Calculated properties

Si4TaTi (space group #38) | rev-vdW-DF2 | DOS near EF (about ±0.4 eV): 0.405 states/eV per atom
AuPt (space group #123), Va_{Au}^×, 32-atom supercell | GGA-PBEsol (remark: doubtful) | DOS near EF (about ±0.4 eV): 0.866 states/eV per atom
MgMnMo2N4 (space group #164) | GGA-PBEsol | DOS near EF (about ±0.4 eV): 0.292 states/eV per atom | spin polarisation in the vicinity of the Fermi level: -0.30 % | largest on-site spin moment: 1.699 Bohr magnetons
NbSe2Te2W (space group #156), Se_{Te}^× (next to 3 W), 24-atom supercell | r2SCAN+rVV10 | DOS near EF (about ±0.4 eV): 0.421 states/eV per atom
Mo2NbS8W (space group #25), Br_{S} (next to 1 Mo and 2 Nb), 1 out of 16 | rev-vdW-DF2 | DOS near EF (about ±0.4 eV): 0.199 states/eV per atom
SSeV (space group #187) | PBE+D3(BJ) | DOS near EF (about ±0.4 eV): 0.494 states/eV per atom | spin polarisation in the vicinity of the Fermi level: -14.10 % | largest on-site spin moment: 0.710 Bohr magnetons
rutile O2V, W_{V}, 1 out of 8 | r²SCAN | DOS near EF (about ±0.4 eV): 0.357 states/eV per atom | spin polarisation in the vicinity of the Fermi level: 99.38 % | net spin magnetic moment per cell: 9 Bohr magnetons | largest on-site spin moment: 1.137 Bohr magnetons
Al5CuMoW (space group #123), Ge_{Al} (next to 6 Al, 2 Cu, 2 Mo and 2 W), 5% Ge doping | GGA-PBEsol | DOS near EF (about ±0.4 eV): 0.210 states/eV per atom
AgCd (space group #123) | GGA-PBEsol | DOS near EF (about ±0.4 eV): 0.256 states/eV per atom
WRuSi (space group P31m), neutral W vacancy, 27-atom cell | GGA-PBEsol (remark: doubtful: the average over energy may be far from the value at the Fermi level itself, and can even change the other way) | DOS near EF (about ±0.4 eV): 0.794 states/eV per atom
NiPdSi4Ti2 (space group #6), Pd_{Si}^× (next to 2 Ni, 1 Pd, 3 Si and 4 Ti), 32-atom supercell | GGA-PBEsol | DOS near EF (about ±0.4 eV): 0.456 states/eV per atom
ordered Ta0.75Nb0.25C (space group #123) | LDA | DOS near EF (about ±0.4 eV): 0.333 states/eV per atom